Calculated properties

- a-InGaZnO$_4$ cooled at a rate of 3 × 10¹² K/s, O atom (bonded to 1 Ga and 2 Zn at 1.83 to 2.02 Å), defect-free, quenched sample 7: DFT-r2SCAN (remark: such values missed their lab check; a learned potential made the glass) oxygen-17 quadrupolar coupling C_Q 3.65 MHz, quadrupole asymmetry parameter η 0.05
- RuSi (space group No. 221), (111) face, 16.8 Å slab, relaxed in the 1×1 cell, cut between atomic planes 0.84 Å apart, with Ru outermost on one side and Si on the other, on the side cut with Ru outermost, for the outermost Ru atom: DFT-r2SCAN outward displacement from the ideal bulk position -0.19 Å, in-plane displacement from the bulk position 0.00 Å, Bader charge -0.72 e, minimum Ru-Si distance 2.32 Å
- Si dangling bond (Si_2O≡Si•) near the interface of the HfO$_2$/SiO$_2$ stack with Si(001) (model 2), 0.6 Å into the Si from interface 1, the upper (001) face of Si against SiO2: DFT-HSE06 (remark: one site in one model; this method failed its lab check) energy level above the valence band of silicon for a vertical change of charge state from 0 to -1 1.52 eV, E$_{rel}$ (q: 0 → -1, after the vertical transition) 0.43 eV, energy level above the valence band of silicon for a vertical change of charge state from -1 to 0 0.53 eV, E$_{rel}$ (q: -1 → 0, after the vertical transition) 0.56 eV, configuration-coordinate difference ΔQ between the 0 and -1 charge states 4.8 amu^½ Å
- o-Hf$_{0.5}$Zr$_{0.5}$O$_2$(100) on a-SiO$_2$, O atom (bonded to 2 Zr at 2.10 to 2.20 Å and 2 Hf at 2.28 to 2.42 Å; 2.1 Å from the defect's centre; 2.5 Å into the orthorhombic Hf0.5Zr0.5O2 from the interface) at an O vacancy (charge +2; 3.0 Å into the orthorhombic Hf0.5Zr0.5O2 from the interface) in a stack: r²SCAN ΔSCF on HSE06 geometries (remark: atoms' shifts narrowly missed their lab check; one small model of the interface; the alloy is an ordered stand-in) core-level O 1s binding-energy shift (relative to the mean line inside the orthorhombic Hf0.5Zr0.5O2 without the defect) 0.61 eV
- SiCl$_3$I adsorbed on Si-terminated PtSi(011) (axes b < a < c): rev-vdW-DF2 longest Cl–Si bond in the adsorbed species 2.05 Å, Si–I bond length in the adsorbate 2.44 Å
- a-In-Zn-O (cation ratio In:Zn = 1:3), O atom (neighbours Zn at 1.96 Å (which has 4 O), Zn at 1.98 Å (4 O), In at 2.06 Å (5 O), Zn at 2.34 Å (5 O)), defect-free, quenched sample 4: HSE06 ΔSCF on r²SCAN geometries (remark: not checked against measurements; a learned potential made the glass) ΔBE(O 1s) relative to the O mean in the defect-free film -0.02 eV
- orthorhombic Hf$_{0.5}$Zr$_{0.5}$O$_2$ capacitor with TiN(111) electrodes, Zr atom (bonded to 6 O at 2.13 to 2.42 Å; 2.5 Å into the orthorhombic Hf0.5Zr0.5O2 from the electrode's outer plane that the polarization points towards) in a stack: LAK ΔSCF on r²SCAN geometries (remark: atoms' shifts narrowly missed their lab check; one small model of the interface; the stack's own moments are left out; a final state screened by an electron from the metal, up to 1 eV under the poorly screened one; the oxide's binding energies are probably too high) offset of the solid's Fermi-referenced Zr 3d binding energy from the vacuum-referenced Zr 3d ionization energy of gaseous ZrF$_4$ -10.38 eV
- Si0.5Ge0.5(100), with OH on each dimer's Si and H on its Ge, on alternate sides of the row, surface O atom (bonded to H and Si, and to Mo of the adsorbate; 0.1 Å below the adsorbate-free surface's top heavy atom) beside intact adsorbed MoO2Cl2, coverage 0.82 per nm²: r²SCAN ΔSCF on r²SCAN+rVV10 geometries (remark: its lab check passed, but had no case like this; one random arrangement of the alloy; at best metastable, as a reacted form is lower) O 1s BE (vs. E$_{vac}$ of the adsorbate-free surface, one-point calibration to experiment) 537.27 eV
- amorphous multicomponent oxide with In, Ga and Zn cations in a mole ratio of 2:1:2, O atom (bonded to 2 In and 2 Zn; 3.01 Å from the defect) at interstitial H (charge +1; as a hydroxyl; nearest metals Zn at 2.5 Å, Zn at 2.6 Å, In at 2.8 Å, Zn at 2.9 Å and Zn at 3.0 Å): LAK on r²SCAN geometries (remark: such values missed their lab check; a learned potential made the glass) oxygen-17 quadrupolar coupling C_Q 3.31 MHz
- 4H-SiC(0001) slab with every top-layer silicon atom terminated by one hydrogen atom, reaction Si-H* + MoO2Cl2 → Si-Cl* + MoHO2Cl, 0.98 nm² cell, gas at 10 Pa: transition-state theory on ωB97M-V//r²SCAN+rVV10 (remark: r2SCAN+rVV10 missed its lab check on sticking probabilities; on the hexagonally stacked one of this polytype's two terraces; with estimated vibrations) log10(k/s⁻¹) from the adsorbed state at 250 °C -4.0
- BF2 adsorbed on Mo(321): optB88-vdW//rev-vdW-DF2 (remark: the same calculation in rev-vdW-DF2 missed its lab check) reaction energy to form it from the gases HF, BH$_3$ and H$_2$ -3.57 eV
- the gas-phase dissociative electron attachment e⁻ + W(vinyl)F5 → W(vinyl)F4⁻ (rearranged) + F: r²SCAN-D4//ωB97X-D3(BJ) (remark: not checked against measurements; a ground state's spin is unsure) minimum energy thermochemically required for the reaction at 0 K 2.22 eV